DFT results

Q: What does DFT-r2SCAN give for Sr6Ag2Al in Fmmm, #69 (remark: metallic, and in good metals electrons carry most of the heat)?
A: The B/G ratio is 1.54, the longitudinal speed of sound is 3.21 km/s, the shear wave velocity is 1.89 km/s, the average acoustic velocity is 2.10 km/s, the Debye temperature is 185 K and the κ_min is 0.34 W/(m K).

Task: estimate the r2SCAN+U result for NaMoSi2O6 in C2/c, #15.
Answer: Mo quadrupolar coupling constant C_Q (absolute value) 7.71 MHz, max. NQR freq. (Mo) 2.31 MHz, EFG tensor eigenvalue V_zz for Si -4.63 ×10²¹ V/m² and Si-site field-gradient asymmetry parameter 0.75

Q: What does r2SCAN+U+rVV10 give for V3IBr7 in Cm, #8?
A: The intralayer hole effective mass is 6.3 m_e, the m_h* (DOS) is 11 m_e, the effective density of states in the valence band at 300 K is 8.8e+20 cm⁻³, the ΔE to next VB (same spin) is 0.20 eV and the separation of the valence-band edges of the two spin channels is 1.26 eV.

Q: What does DFT-r2SCAN give for ZrMoMn in Imma, #74 (remark: metallic, and in good metals electrons carry most of the heat)?
A: The B/G ratio is 2.28, the longitudinal speed of sound is 5.46 km/s, the shear wave velocity is 2.87 km/s, the average acoustic velocity is 3.21 km/s, the Debye temperature is 372 K and the κ_min is 0.95 W/(m K).

Task: estimate the DFT-r2SCAN result for La6PdCu in I4/mmm, #139.
Answer: Cu quadrupolar coupling constant C_Q (absolute value) 12.8 MHz and max. NQR freq. (Cu) 6.39 MHz

Q: What does DFT-r2SCAN give for La4AgAuN in Cmcm, #63?
A: The ⟨q_Bader⟩(La) is 1.38 e, the ⟨q_Bader⟩(Ag) is -1.71 e, the ⟨q_Bader⟩(Au) is -1.98 e and the ⟨q_Bader⟩(N) is -1.82 e.

Task: estimate the DFT-r2SCAN result for YScCSe in P-6m2.
Answer: EFG tensor eigenvalue V_zz for C 0.28 ×10²¹ V/m² and C-site field-gradient asymmetry parameter 0.00

Task: estimate the DFT-r2SCAN result for Y3ScCu2 in Pmc21.
Answer: enthalpy of formation -0.09 eV atom⁻¹

Task: estimate the DFT-r2SCAN result for PtAl3 in Cmcm, #63.
Answer: Re ε_r at 633 nm wavelength -3.9 and imaginary part of the dielectric function at 633 nm 24

Q: What does r2SCAN+rVV10 give for C15H9N3O2 in P-1, #2?
A: The E above hull is 196 meV/atom, the cohesive energy per atom is 5.54 eV atom⁻¹ and the density ρ is 1.59 g/cm^3.

Task: estimate the DFT-r2SCAN result for RhPd2Pt2 in R-3m, #166.
Answer: average on-site plus induced spin moment μ_s per Rh 1.16 Bohr magnetons, average on-site plus induced spin moment μ_s per Pd 0.32 Bohr magnetons and average on-site plus induced spin moment μ_s per Pt 0.41 Bohr magnetons

Q: What does DFT-r2SCAN give for Pb2Pd(SeO3)2Cl2 in P2_1/c, #14?
A: The average volume per atom is 18.5 Å³/atom.